DFT results

- Lu3GaO6 [R3]: r²SCAN mean electron effective mass 0.39 m_e